* Hf3ZrTi2S4Se8 (P1): rVV10 (remark: doubtful: the cells may differ in a second way, such as a distortion that only some of them made, so their differences needn't come from the stated change) mixing enthalpy with respect to C2/m Hf2TiS2Se4 and C2/m Zr2TiS2Se4 -0.398 meV atom⁻¹